First-principles data

With DFT (r2SCAN), we obtain for Sc2Zn2In (Cmmm) a net moment of 0.0 μB/atom.
Calculations on BaNbRuAs₂ (I4̄m2, #119) with DFT (r2SCAN) yield a states at the Fermi level per eV per atom of its element (Ba 5d) of 0.23, a states at the Fermi level per eV per atom of its element (Nb 4d) of 0.91, a states at the Fermi level per eV per atom of its element (Ru 4d) of 0.92, a states at the Fermi level per eV per atom of its element (As 4s) of 0.017 and a states at the Fermi level per eV per atom of its element (As 4p) of 0.18.
With DFT (r2SCAN), we obtain for BaCaLa₂Pt (P4/mmm, #123) an energy of formation of -0.5 eV/atom.
Calculations on In₂Al (C2/c, #15) with DFT (r2SCAN) yield a shear modulus of 8.8 GPa, a Young's modulus of 25.0 GPa, a Poisson ratio of 0.42, a density of 6.08 g/cm³, a hydrostatic bulk modulus of 50.1 GPa and a universal anisotropy index of 0.36.
Calculations on Zr₂Co₂Au (P4/mbm, #127) with DFT (r2SCAN) yield a states at the Fermi level of 0.62 per eV per atom.
With DFT (r2SCAN), we obtain for Mg2PtZn6 (C2/m) a plasma frequency of 5.53 eV, a rms Fermi velocity of 8.37 ×10⁵ m/s, a resistivity times mean free path of 14.3 ×10⁻¹⁶ Ω m², a lowest plasma frequency of 4.64 eV, a highest plasma frequency of 5.98 eV and a resistivity times mean free path along best axis of 12.2 ×10⁻¹⁶ Ω m².
Calculations on PdCrSbO₆ (P4₂nm, #102) with hybrid DFT (HSE06) yield a sizes of the largest moments within atomic spheres (Cr) of 2.42 μB.
With r²SCAN+rVV10, we obtain for CaY₂Te₄ (Imma, #74) an electron density of states mass of 0.50 m_e, an effective density of conduction states at 300 K of 8.9e+18 per cm³, a distance to the next conduction band of 0.06 eV, a hole mass of 0.61 m_e, a hole density of states mass of 0.68 m_e and an effective density of valence states at 300 K of 1.4e+19 per cm³.
With DFT (r2SCAN), we obtain for TbH3 (P-3c1) a reflectance (450 nm) of 30 %, a reflectance (550 nm) of 26 %, a reflectance (633 nm) of 25 % and a reflectance (650 nm) of 25 %.
With DFT (r2SCAN), we obtain for Mn₂Rh₃Ga (Cmmm, #65) a field gradient Vzz (Ga) of -0.69 ×10²¹ V/m², a field gradient's asymmetry (Ga) of 0.33, a quadrupole coupling size (Ga) of 2.84 MHz and a highest NQR line (Ga) of 1.45 MHz.
Calculations on LaCuAl₂Si (I4mm, #107) with DFT (r2SCAN) yield an interband ε2 (3 eV) of 17 and an interband ε2 (5 eV) of 8.1.
With DFT (r2SCAN), we obtain for LaPd₄Al₈ (I4/mmm, #139) an elastic constant (C11) of 253 GPa, an elastic constant (C12) of 65.3 GPa, an elastic constant (C13) of 66.9 GPa, an elastic constant (C33) of 241 GPa, an elastic constant (C44) of 64.0 GPa and an elastic constant (C66) of 70.5 GPa.